DFT results

- NdZnSbO (P4/nmm), under biaxial strain of +1.5% in the (001) plane, other dimensions fixed: LDA density of states N(E) averaged over approximately EF ± 0.2 eV 2.652 states/eV per atom, degree of spin polarisation around EF 95.59 %, largest on-site spin moment 2.966 μB, elastic strain energy 4.204 meV/atom, mean in-plane stress (negative in compression) 2.532 GPa